Calculated properties

Task: estimate the ωB97M-V/SMD//B3LYP-D4 with no outer waters result for the aqueous [Zr(C₂H₃O₃)(OH)(H₂O)₅]²⁺ ion (dodecahedral, singlet, ligand bound by 1 alcohol OH and 1 carboxyl O, protonated at coordinated alcohol O; ligand, in any protonation state: glycolate).
Answer: Wiberg bond order from Zr to the ligand's carboxyl O 0.56, Wiberg bond order from Zr to the ligand's alcohol OH 0.35, Wiberg bond order from Zr to hydroxide 0.94, lowest Wiberg bond order from Zr to water 0.29 and highest Wiberg bond order from Zr to water 0.36